Simulation summary

Within r²SCAN+rVV10//rev-vdW-DF2, SiIOCH(CH3)2* dissociation to SiOCH(CH3)2* + I* on the Ti5Si3(0001) surface exposing both Si and Ti (remark: not checked against measurements; run without spin, with rev-vdW-DF2's change with spin added; the program warned about an electronic state) is found to have an energy of reaction with all species adsorbed separately of -0.84 eV.